Calculated properties

1. ZrW2 (Fd-3m), Nb substituting for W, 1 in 16: r2SCAN+rVV10 (remark: doubtful: it includes the strain energy of another functional's geometry) substitution energy E$_{sub}$ 0.3 eV
2. Sn$_{2}$Si$_{3}$C$_{4}$Ge (Cm, No. 8), neutral Kr$_{\mathrm{i}}$ center, 30-atom cell, from the pure elements: AM05 (remark: doubtful: it includes the strain energy of another functional's geometry) formation enthalpy 5.5 eV
3. NbN, (10$\bar{1}$0) thin film, about 10 Å thick, with Hf for the outermost Nb: DFT-PBEsol mean nearest-neighbour distance 2.158 angstrom, vertical height h between the lowest and highest atoms 9.114 angstrom, nearest-neighbour distance from a substitution site to the rest of the slab 2.141 angstrom
4. KCdSb (P4/nmm, No. 129), Ge$_{\mathrm{Sb}}$ center, 1 in 8: PET-OMat-S (machine-learned potential) substitution energy E$_{sub}$ 1.1 eV
5. (010) InGa$_{2}$AlP$_{4}$ surface (Cm, No. 8), 7.9 Å film: PBE+D3(BJ) (remark: doubtful: it includes the strain energy of another functional's geometry) γ$_{surf}$ 1.0 J m⁻²
6. ZrSSe (P6$_{3}$mc, No. 186), P$_{\mathrm{S}}$ center, 1 in 8: r2SCAN+D3(BJ) (remark: doubtful) near-Fermi-level density of states (DOS, window half-width ≈ 0.4 eV) 0.243 states/eV per atom
7. B$_{6}$As (R$\bar{3}$m, No. 166): DFT-r2SCAN theoretical largest gap near E$_{F}$ 2.909 eV, theoretical energy gap between occupied and unoccupied states 2.909 eV [experiment: band gap 3.2 eV]
8. GaAlPAs (Pmm2, No. 25): DFT-PBEsol cell parameter a 3.931 angstrom, lattice constant b 3.933 angstrom, cell parameter along the c axis 5.558 angstrom
9. (11$\bar{2}$0) HfWN$_{2}$ surface (P$\bar{6}$m2, No. 187), 8.7 Å film: DFT-r2SCAN WF 4.3 eV
10. Ga2SbAs (P-4m2): PBE+D3 theoretical energy gap between occupied and unoccupied states 0.034 eV
11. NbVO$_{5}$ (Cc, No. 9), neutral v$_{\mathrm{V}}$ center, 28-atom cell: PBE+U net μ$_{spin}$ per cell 1 Bohr magnetons, largest single-site spin moment (m$_{max}$) 0.306 Bohr magnetons
12. Cd3ZnTe4 (P-43m), As substituting for Te, 1 in 16: PET-OMAD-S+D3(BJ) (machine-learned potential) substitution energy E$_{sub}$ 1.0 eV
13. ordered Sn$_{0.5}$Ge$_{0.5}$O$_{2}$ (P$\bar{4}$2$_{1}$m, No. 113): DFT-PBEsol ΔH$_{f}$ -1.7 eV per atom
14. CdZnIn4O8 (F-43m), neutral In vacancy, 28-atom cell: DFT-PBEsol average displacement of first-nearest-neighbor atoms away from the defect site 0.204 angstrom, maximum change in position of a host atom 0.262 angstrom
15. CsCl-type CoFe, Cu$_{\mathrm{Co}}$ center, 1 in 16: MACE-MPA-0 (machine-learned potential) substitution energy E$_{sub}$ 1.0 eV
16. Ti3Sb (Pm-3n): SCAN near-Fermi-level density of states (DOS, window half-width ≈ 0.4 eV) 1.383 states/eV per atom